compound, case, theory, remark, result
amorphous SiO2 with a Ga metal gate, -, r2SCAN with HSE06 band edges, a learned potential made the glass; doubtful, Schottky barrier height for holes 5.045 eV
Pnma TiSi(110) on P63/mmc MgMoN2(0001), -, r2SCAN+rVV10, -, smallest cross-interface atomic separation 2.44 Å; interface dipole potential step ΔV 0.68 eV
cubic MgO(100)/tetragonal Pb2ZrTiO6(110) [perovskite (100)] heterojunction, -, r2SCAN+rVV10 with HSE06 band edges, -, valence band lineup (MgO measured from Pb2ZrTiO6) -0.68 eV
trigonal BaMg2P2(0001)/cubic CdSe(111)A heterojunction, -, r2SCAN+rVV10 with HSE06 band edges, -, valence band lineup (BaMg2P2 measured from CdSe) 0.54 eV; conduction band lineup (BaMg2P2 measured from CdSe) 0.90 eV
monolayer WSe2 supported on Bi(01-12), -, r2SCAN+rVV10, -, energy per unit area to separate the interface into unrelaxed slabs 0.337 J m⁻²; interlayer distance 3.443 Å; work function Φ of the contact 4.076 eV; vacuum level change (sheet-covered minus bare surface) 0.112 eV
P63/mmc WSe2(0001) on P-4m2 Si3Ge(110) [diamond structure (100)], -, r2SCAN+rVV10 with HSE06 band edges, -, valence band lineup (WSe2 measured from Si3Ge) -0.46 eV; conduction band lineup (WSe2 measured from Si3Ge) 0.13 eV
"Hf2Si deposited on Si(001), with interfacial C", -, r2SCAN meta-GGA, -, interfacial energy γ 1.19 J m⁻²
Pm-3m Pd3Sn(100) on I41/amd ScPO4(110), -, r2SCAN+rVV10, this method failed a lab check: work of separation, W_sep 0.73 J m⁻²
tetragonal MgF2(101) covered by monoclinic MoO2(010), -, r2SCAN+rVV10, this method failed a lab check: work of separation, W_sep 1.81 J m⁻²
Al(001) in contact with MgSiN2(100), -, r2SCAN+rVV10, -, interfacial distance 2.06 Å
Y_Ti substitutional defect at the interface between TiSi(001) and Si(111), 2D concentration of 1.95×10¹⁴ atoms per cm², r2SCAN meta-GGA, the contact is strongly strained; an idealized interface; this method failed its lab check, "ΔE (main interface site → interstitial site in Si interior) 4.40 eV; ΔE vs. main interface site (Ti site, TiSi atomic layer 1) 0.00 eV; energy change on moving the impurity from the main interface site to the Ti site in the second atomic layer of TiSi 0.31 eV; energy to move the dopant from the main interface site to the Ti site in the third atomic layer of TiSi 0.84 eV; energy at the Ti site in bulk TiSi relative to the main interface site 0.72 eV"
orthorhombic ScAlO3(100)/SiO2(100) [P41212] heterojunction, -, r2SCAN+rVV10 with HSE06 band edges, -, valence band lineup (ScAlO3 measured from SiO2) 1.64 eV; conduction band lineup (ScAlO3 measured from SiO2) 0.62 eV
amorphous Zn0.9Al0.1O0.76N0.19/Si heterojunction, -, r2SCAN meta-GGA, a learned potential made the glass; this method failed its lab check, ρ (insulator) 4.855 g/cm3; insulator ε∞ 4.455
Ti(0001) on La2O3(0001) (A-type sesquioxide structure), -, r2SCAN+rVV10, -, interfacial distance 1.19 Å
Ir(111) in contact with LiTaO3(11−20), -, r2SCAN+rVV10, -, interfacial distance 1.64 Å
tetragonal CuGaS2(110)/trigonal CaMg2As2(0001) heterojunction, -, r2SCAN+rVV10 with HSE06 band edges, -, valence band lineup (CuGaS2 measured from CaMg2As2) -0.23 eV; conduction band lineup (CuGaS2 measured from CaMg2As2) 0.11 eV